digallium pentatelluride (Ga₂Te₅) in I4/m, (110) surface
functional: r2SCAN+rVV10
E_vac − E_VBM: 5.17 eV

Tb₂PdAg in P4/mmm
functional: r²SCAN
average volume per atom: 22.6 Å3/atom

Ti₉In₃O₂(001) surface in C2/m
functional: RPBE
RPBE ΔE_ads(*N): -2.94 eV

Sr₃CaO₄ in Pm3̄m, Ni interstitial (Niᵢ)
functional: the study of a defect (r2SCAN, against HSE06's band edges)
E_f(defect) at EF = (EV + EC)/2 for the most favorable chemical potentials: 3.41 eV
formation energy of interstitial Ni at mid-gap, referenced to elemental Ni: 3.41 eV

Fe₃Pt₄Ag in P4/mmm
functional: r²SCAN
E_f: -0.27 eV/atom

Pb₈Zr₅Ti₃O₂₄ in Pm, Li interstitial (Liᵢ)
functional: the study of a defect in HSE06 (in r2SCAN's lattice)
depth of the defect donor level from the conduction band edge (HSE06 hybrid functional): 0.60 eV
depth of the deepest CTL from the closest band edge (HSE06 hybrid functional): 0.60 eV

CaZnIn in Pnma
functional: r²SCAN
magnetic moment: 0.00 Bohr magnetons per atom

Li₆Mn₁₅O₃₂ in C2/m
functional: r2SCAN+U
bulk elastic modulus: 120 GPa